Computed values

crystal & system & functional & remark & result \\
\hline
CHNC(CH$_{3}$)NC on Ru(0001) & - & rev-vdW-DF2 & this method missed its lab check & E$_{f}$ [CH$_{4}$(g)/NH$_{3}$(g)/H$_{2}$(g) reference] 4.21 eV \\
In on Ta's site in amorphous Ta4N5 & mean over sites & PBEsol on r²SCAN geometries & not checked against measurements; a learned potential made the glass; only 1 site gave a value; sites were chosen for an easy hop of the host's atom & migration barrier into a neighboring Ta vacancy 0.95 eV; ΔQ relative to Ta self-diffusion (ΔE$_{m}$ − E$_{b}$, vacancy mechanism, E$_{b}$ > 0 for attraction) 0.11 eV \\
dication [Ti(SO$_{4}$)(H$_{2}$O)$_{5}$]²⁺ in water & pentagonal bipyramidal, singlet, ligand bound by 2 sulfuryl O; ligand, in any protonation state: sulfate & ωB97M-V/SMD//B3LYP-D4 with 12 explicit outer waters & a species may have a lower form & net intrinsic atomic orbital charge of the outer-sphere water molecules 0.87 e \\
clean (101) facet of anatase-phase TiO$_{2}$ & ordered monolayer of the phosphonic acid C12H27O3P (R-PO(OH)2 → RPO3H* + H*, R = dodecyl, H* on a surface anion) & BEEF-vdW on rev-vdW-DF2 geometries & not checked against measurements; a small difference, which magnifies errors; at one density or more, protons moved, so the layer isn't quite the equation's product & differential reaction energy per molecule from 3.45 to 5.17 molecules/nm² (negative = favorable) -1.2 eV \\
Si(100)-(2×1), with one Cl on each dimer atom & etch step (*Si)SiCl3 + Cl2(g) → *SiCl + SiCl4(g) (Cl2 breaking the last Si-Si back bond; once the site has reacted with 2 Cl2; Ge in place of one of the site's Si neighbours), 1.18 nm² cell & rev-vdW-DF2//r²SCAN+rVV10 & not checked against measurements; includes the strain of a crowded layer & reaction energy at infinite separation of both reactants and products -4.15 eV \\
a regular Al-O bond near the interface of amorphous Al2O3 on amorphous InGaZnO4 & 0.8 Å into the amorphous Al2O3 from interface 2, total charge 0, reaction: Al-O + H2 → Al-H + H-O & r²SCAN+rVV10 & one path at one site in one model; a doubtful saddle; no saddle lies above both ends; not checked against measurements & ΔE$_{TS}$ vs. neutral site + H$_{2}$(g) 1.13 eV \\
amorphous ZrO2 on amorphous Al2O3 & model's 32 Al atoms bonded to five O in the amorphous Al2O3 in a stack & PBEsol on HSE06 geometries & atoms' shifts narrowly missed their lab check; one small model of the interface; the frozen core made Al's shifts 12% off in test molecules & average initial-state binding-energy shift ΔE$_{B}$ of the Al 2p level from its mean in the interior of the amorphous Al$_{2}$O$_{3}$ 0.12 eV; minimum initial-state Al 2p core-level shift relative to the mean line inside the amorphous Al$_{2}$O$_{3}$ -0.36 eV; upper end of the range of initial-state Al 2p binding-energy shifts from the average line inside the a-Al$_{2}$O$_{3}$ 0.76 eV \\
one chlorine atom introduced into the amorphous Ti$_{35}$Si$_{22}$N$_{43}$ structure & in one cell, at the most stable site, with nearby atoms Ti 2.47, Ti 2.51, N 2.54, Ti 2.57, Ti 2.65, N 2.78, Ti 3.04 Å away, without zero-point energy & RPBE on rescaled r²SCAN geometries & not checked against measurements; the glass itself settled at a site, which makes this unsure; a most stable site has a host atom moved to another place, and a lower one may have been missed; a learned potential made the glass & E$_{sol}$ (most stable site, per atom, vs. Cl$_{2}$ gas) -0.45 eV \\
rutile GeO$_{2}$ & substitutional cerium impurity at the germanium site & DD-RSH-CAM & less sure for a partly filled d or f shell; the host's gap may be too wide; not checked against measurements & (+/0) level relative to the valence band maximum 1.00 eV; (+/0) level's depth below the conduction band minimum 4.23 eV \\
low-density a-InGaZnO$_{4}$ model with ρ = 5.53 g·cm⁻³ & O atom (neighbours Ga at 1.83 Å (which has 4 O), Ga at 1.89 Å (4 O), In at 2.20 Å (6 O)), sample 5, generated by quenching, no defect introduced & LAK ΔSCF on r²SCAN geometries & not checked against measurements; a learned potential made the glass & O 1s core-level binding energy shift relative to the O average in the defect-free film 0.10 eV \\
Pt_2 on clean Ta-terminated θ-TaN(0001) & best structure from the search, no reaction with the substrate & DFT-PBEsol & the same calculation in r2SCAN+rVV10 missed its lab check & energy per atom to break the cluster up completely into isolated adatoms on the surface -0.06 eV; dissociation energy for loss of one atom as an isolated adatom -0.11 eV; formation energy per atom relative to the bulk metal -1.26 eV \\
monoclinic ZrO$_{2}$, space group P21/c & in-plane cell vectors of the polar phase's (011) plane scaled by +3% biaxial strain, own orientation of lowest energy & DFT-r2SCAN & not checked against measurements & calculated band gap E$_{g}$ 4.3 eV \\